Al(001)/P4mm-PbTiO3(001)/Al(001) junction in short circuit, 17 cation planes thick, ending in PbO, fcc Al strained to fit the film, abrupt single-domain model / HSE06 band edges on the r2SCAN+rVV10 line-up (remark: this method missed its lab check; sensitive to the k-mesh; a band edge is near the Fermi level in r2SCAN+rVV10, so carriers may spill into the film) / electron barrier Φ_e at the interface with negative bound polarization charge: 1.00 eV / n-type SBH (polarization into the interface): 0.61 eV / p-type SBH (polarization away from the interface): 1.93 eV / p-type Schottky barrier with polarisation pointing towards the interface: 2.33 eV
short-circuited metal-insulator-metal stack (metal: W(110), insulator: wurtzite AlN(0001)), single-domain slab with 12 cation planes, bcc tungsten strained to fit it, atomically abrupt interfaces / PBEsol on r2SCAN+rVV10 geometries (remark: the same calculation in HSE06 missed its lab check) / electron barrier Φ_e at the interface with negative bound polarization charge: 1.67 eV / n-type SBH (polarization into the interface): 2.48 eV / p-type SBH (polarization away from the interface): 2.56 eV / p-type Schottky barrier with polarisation pointing towards the interface: 1.75 eV
a shorted capacitor of polar (Pca21) Hf0.5Zr0.5O2 (001) between W(110) electrodes, 8 cation planes thick, ordered alloy, at -1% biaxial strain, bcc W strained to fit the film, abrupt single-domain model, polarization counted from cubic fluorite / LDA on r2SCAN+rVV10 geometries (remark: the same calculation in HSE06 missed its lab check) / electron barrier Φ_e at the interface with negative bound polarization charge: 1.37 eV / n-type SBH (polarization into the interface): 1.56 eV / p-type SBH (polarization away from the interface): 2.64 eV / p-type Schottky barrier with polarisation pointing towards the interface: 2.45 eV
a shorted capacitor of tetragonal (P4mm) PbZr0.5Ti0.5O3 (001) between Pt(001) electrodes, 17 cation planes thick, ending in PbO, ordered alloy, fcc Pt strained to fit the film, abrupt single-domain model / TASK on r2SCAN+rVV10 geometries (remark: the same calculation in HSE06 missed its lab check) / electron barrier Φ_e at the interface with negative bound polarization charge: 2.31 eV / n-type SBH (polarization into the interface): 1.76 eV / p-type SBH (polarization away from the interface): 1.10 eV / p-type Schottky barrier with polarisation pointing towards the interface: 1.65 eV
shorted MIM structure of (001)-oriented P4mm PbZr0.5Ti0.5O3 with (101)-oriented, oxygen-terminated RuO2 plates, 11 cation planes thick, ending in PbO, ordered alloy, rutile RuO2 strained to fit the film, single domain / spin-polarized r2SCAN+rVV10 on geometries relaxed without spin (remark: the same calculation in HSE06 missed its lab check; the electrode is strained by up to 5.5%; an interface reacted) / electron barrier Φ_e at the interface with negative bound polarization charge: 1.91 eV / n-type SBH (polarization into the interface): 1.05 eV / p-type SBH (polarization away from the interface): 0.91 eV / p-type Schottky barrier with polarisation pointing towards the interface: 1.77 eV
short-circuited WN(0001)/GaN(0001)/WN(0001) capacitor with a wurtzite film and N-terminated electrodes, 8 cation layers thick, NiAs-type WN strained to match the film, abrupt interfaces, single domain / PBEsol on r2SCAN+rVV10 geometries (remark: the same calculation in HSE06 missed its lab check; an electrode reconstructed; in GaN, electron barriers came out too high and hole barriers too low) / electron barrier Φ_e at the interface with negative bound polarization charge: 1.25 eV / n-type SBH (polarization into the interface): 1.31 eV / p-type SBH (polarization away from the interface): 0.67 eV / p-type Schottky barrier with polarisation pointing towards the interface: 0.61 eV
short-circuited Ru(0001)/Pca2_1-Hf0.5Zr0.5O2(111)/Ru(0001) heterostructure, 6 cation planes thick, ordered alloy, hcp Ru strained to fit the film, abrupt single-domain model, polarization counted from cubic fluorite, with 1/2 O removed for each outermost cation at its top interface, polarized away from the top interface / LDA on r2SCAN+rVV10 geometries (remark: the same calculation in HSE06 missed its lab check) / electron barrier Φ_e at the interface with negative bound polarization charge: 1.30 eV / n-type SBH (polarization into the interface): 1.66 eV / p-type SBH (polarization away from the interface): 2.65 eV / p-type Schottky barrier with polarisation pointing towards the interface: 2.29 eV
polar o-phase (Pca21) Hf0.5Zr0.5O2 (111) layer between two grounded V (111) contacts, 6 cation layers thick, ordered alloy, bcc V strained to match the film, abrupt interfaces, single domain, polarization referenced to cubic fluorite / LDA on r2SCAN+rVV10 geometries (remark: the same calculation in HSE06 missed its lab check; an electrode reconstructed) / electron barrier Φ_e at the interface with negative bound polarization charge: 0.77 eV / n-type SBH (polarization into the interface): 0.93 eV / p-type SBH (polarization away from the interface): 3.18 eV / p-type Schottky barrier with polarisation pointing towards the interface: 3.02 eV
short-circuited Mo(110)/Pca2_1-HfO2(001)/Mo(110) heterostructure, 8-cation-layer film, bcc-Mo strained to the film lattice, abrupt monodomain model, polarization referenced to the cubic fluorite phase / TASK on r2SCAN+rVV10 geometries (remark: the same calculation in HSE06 missed its lab check) / electron barrier Φ_e at the interface with negative bound polarization charge: 2.48 eV / n-type SBH (polarization into the interface): 2.74 eV / p-type SBH (polarization away from the interface): 3.37 eV / p-type Schottky barrier with polarisation pointing towards the interface: 3.12 eV
shorted thin-film capacitor of wurtzite-structured Al0.75Sc0.25N(0001) with N-terminated ZrN(111) as top and bottom electrodes, 8 cation layers thick, ordered alloy with zigzag minority-cation chains, rock-salt ZrN strained to match the film, single domain / PBEsol on r2SCAN+rVV10 geometries (remark: the same calculation in HSE06 missed its lab check; an electrode reconstructed; an interface reacted) / electron barrier Φ_e at the interface with negative bound polarization charge: 2.64 eV / n-type SBH (polarization into the interface): 2.14 eV / p-type SBH (polarization away from the interface): 0.74 eV / p-type Schottky barrier with polarisation pointing towards the interface: 1.23 eV
a shorted capacitor of tetragonal (P4mm) BaTiO3 (001) between Cr(001) electrodes, 17 cation planes thick, ending in BaO, bcc Cr strained to fit the film, abrupt single-domain model, polarity named as it started / LDA on r2SCAN+rVV10 geometries (remark: the same calculation in HSE06 missed its lab check; the film lost most of its polarization as it relaxed; carriers spilled into the film in r2SCAN+rVV10, so barriers and fields reflect a pinned band edge, not the interface; rough, as the potential in the film isn't linear) / electron barrier Φ_e at the interface with negative bound polarization charge: -0.49 eV / n-type SBH (polarization into the interface): -0.49 eV / p-type SBH (polarization away from the interface): 2.19 eV / p-type Schottky barrier with polarisation pointing towards the interface: 2.20 eV
Rh(001)/P4mm-BaTiO3(001)/Rh(001) junction in short circuit, 17 cation planes thick, ending in BaO, fcc Rh strained to fit the film, abrupt single-domain model / TASK on r2SCAN+rVV10 geometries (remark: the same calculation in HSE06 missed its lab check) / electron barrier Φ_e at the interface with negative bound polarization charge: 0.48 eV / n-type SBH (polarization into the interface): 0.84 eV / p-type SBH (polarization away from the interface): 2.15 eV / p-type Schottky barrier with polarisation pointing towards the interface: 1.79 eV
short-circuited SrMoO3(001)/wurtzite AlN(0001)/SrMoO3(001) capacitor with MoO2-terminated electrodes, 8 cation planes thick, cubic perovskite SrMoO3 strained to fit the film, single domain / RPBE on r2SCAN+rVV10 geometries (remark: the same calculation in HSE06 missed its lab check; an electrode reconstructed; an interface reacted; sensitive to spin) / electron barrier Φ_e at the interface with negative bound polarization charge: 3.15 eV / n-type SBH (polarization into the interface): 1.93 eV / p-type SBH (polarization away from the interface): 1.15 eV / p-type Schottky barrier with polarisation pointing towards the interface: 2.38 eV
shorted metal-ferroelectric-metal structure of Pca2_1 Hf0.5Zr0.5O2(001) with Ti-terminated TiN(111) as top and bottom electrodes, ordered alloy slab spanning 8 cation planes, NaCl-structure TiN constrained to the film's in-plane lattice, one domain, abrupt interfaces, 1/2 extra nitrogen per outermost cation at the top interface, P referenced to cubic fluorite and pointing away from that interface / TASK on r2SCAN+rVV10 geometries (remark: the same calculation in HSE06 missed its lab check; the film became distorted at an interface) / electron barrier Φ_e at the interface with negative bound polarization charge: 1.35 eV / n-type SBH (polarization into the interface): 0.61 eV / p-type SBH (polarization away from the interface): 3.96 eV / p-type Schottky barrier with polarisation pointing towards the interface: 4.69 eV
a shorted capacitor of polar (Pca21) Hf0.5Zr0.5O2 (001) between Mo(110) electrodes, 8 cation planes thick, ordered alloy, bcc Mo strained to fit the film, abrupt single-domain model, polarization counted from cubic fluorite, with 1/2 N added for each outermost cation at its top interface, polarized toward the top interface / r2SCAN+rVV10 (remark: the same calculation in HSE06 missed its lab check) / electron barrier Φ_e at the interface with negative bound polarization charge: 1.65 eV / n-type SBH (polarization into the interface): 1.59 eV / p-type SBH (polarization away from the interface): 2.97 eV / p-type Schottky barrier with polarisation pointing towards the interface: 3.03 eV
shorted MFM stack of RhAl(110)/o-Hf0.5Zr0.5O2(001) (Pca21)/RhAl(110), ferroelectric: ordered alloy, 8 cation layers, single domain, electrodes: CsCl-type RhAl strained to the ferroelectric, interfaces: abrupt, polarization reference: cubic fluorite / HSE06 band edges on the r2SCAN+rVV10 line-up (remark: this method missed its lab check) / electron barrier Φ_e at the interface with negative bound polarization charge: 2.04 eV / n-type SBH (polarization into the interface): 2.46 eV / p-type SBH (polarization away from the interface): 3.74 eV / p-type Schottky barrier with polarisation pointing towards the interface: 3.32 eV
short-circuited metal-insulator-metal stack (metal: Rh(111), insulator: wurtzite AlN(0001)), idealized single-domain stack with sharp interfaces, film of 8 cation planes, its in-plane lattice imposed on cubic close-packed Rh / RPBE on r2SCAN+rVV10 geometries (remark: the same calculation in HSE06 missed its lab check) / electron barrier Φ_e at the interface with negative bound polarization charge: 2.94 eV / n-type SBH (polarization into the interface): 2.88 eV / p-type SBH (polarization away from the interface): 1.40 eV / p-type Schottky barrier with polarisation pointing towards the interface: 1.46 eV
short-circuited metal-insulator-metal stack (metal: Pd(111), insulator: wurtzite AlN(0001)), idealized single-domain stack with sharp interfaces, film of 8 cation planes, its in-plane lattice imposed on cubic close-packed Pd / spin-polarized r2SCAN+rVV10 on geometries relaxed without spin (remark: the same calculation in HSE06 missed its lab check) / electron barrier Φ_e at the interface with negative bound polarization charge: 3.61 eV / n-type SBH (polarization into the interface): 3.23 eV / p-type SBH (polarization away from the interface): 1.30 eV / p-type Schottky barrier with polarisation pointing towards the interface: 1.68 eV
a shorted capacitor of tetragonal (P4mm) BaTiO3 (001) between Ag(001) electrodes, 17 cation planes thick, ending in BaO, fcc Ag strained to fit the film, abrupt single-domain model / RPBE on r2SCAN+rVV10 geometries (remark: the same calculation in HSE06 missed its lab check; sensitive to the k-mesh) / electron barrier Φ_e at the interface with negative bound polarization charge: 1.13 eV / n-type SBH (polarization into the interface): 0.38 eV / p-type SBH (polarization away from the interface): 0.75 eV / p-type Schottky barrier with polarisation pointing towards the interface: 1.51 eV
Pt(001)/P4mm-PbTiO3(001)/Pt(001) junction in short circuit, 13 cation planes thick, ending in TiO2, fcc Pt strained to fit the film, abrupt single-domain model / RPBE on r2SCAN+rVV10 geometries (remark: the same calculation in HSE06 missed its lab check; a band edge is near the Fermi level in r2SCAN+rVV10, so carriers may spill into the film) / electron barrier Φ_e at the interface with negative bound polarization charge: 0.66 eV / n-type SBH (polarization into the interface): 0.14 eV / p-type SBH (polarization away from the interface): 1.10 eV / p-type Schottky barrier with polarisation pointing towards the interface: 1.62 eV
Pt(001)/P4mm-BaTiO3(001)/Pt(001) junction in short circuit, single-domain TiO2-terminated slab at -1% biaxial misfit strain, 17 cation layers thick, fcc Pt constrained to the slab's in-plane lattice, abrupt contacts / spin-polarized r2SCAN+rVV10 on geometries relaxed without spin (remark: the same calculation in HSE06 missed its lab check; sensitive to the k-mesh; carriers spilled into the film in r2SCAN+rVV10, so barriers and fields reflect a pinned band edge, not the interface) / electron barrier Φ_e at the interface with negative bound polarization charge: 0.47 eV / n-type SBH (polarization into the interface): -0.31 eV / p-type SBH (polarization away from the interface): 1.77 eV / p-type Schottky barrier with polarisation pointing towards the interface: 2.55 eV
short-circuited metal-insulator-metal stack (metal: Pd(111), insulator: wurtzite Al0.67Sc0.33N(0001)), MFM stack with abrupt interfaces, single-domain FE of 8 cation layers, lower-fraction cation in ordered zigzag chains, FCC palladium strained to the FE lattice / PBEsol on r2SCAN+rVV10 geometries (remark: the same calculation in HSE06 missed its lab check) / electron barrier Φ_e at the interface with negative bound polarization charge: 1.71 eV / n-type SBH (polarization into the interface): 1.47 eV / p-type SBH (polarization away from the interface): 1.03 eV / p-type Schottky barrier with polarisation pointing towards the interface: 1.27 eV
a shorted capacitor of polar (Pca21) ZrO2 (001) between Ti-ended TiN(111) electrodes, 6 cation planes thick, rock-salt TiN strained to fit the film, abrupt single-domain model, polarization counted from cubic fluorite / spin-polarized r2SCAN+rVV10 on geometries relaxed without spin (remark: the same calculation in HSE06 missed its lab check; the film is so thin that its interfaces distort its middle) / electron barrier Φ_e at the interface with negative bound polarization charge: 0.60 eV / n-type SBH (polarization into the interface): 0.35 eV / p-type SBH (polarization away from the interface): 3.75 eV / p-type Schottky barrier with polarisation pointing towards the interface: 3.99 eV
shorted thin-film capacitor of wurtzite-structured AlN(0001) with Si-terminated NiSi2(111) as top and bottom electrodes, CaF₂-structure NiSi2 strained onto a film of 8 cation planes, atomically abrupt contacts, single-domain state / PBEsol on r2SCAN+rVV10 geometries (remark: the same calculation in HSE06 missed its lab check; the electrode is strained by up to 5.8%; an electrode reconstructed) / electron barrier Φ_e at the interface with negative bound polarization charge: 1.44 eV / n-type SBH (polarization into the interface): 2.34 eV / p-type SBH (polarization away from the interface): 2.80 eV / p-type Schottky barrier with polarisation pointing towards the interface: 1.90 eV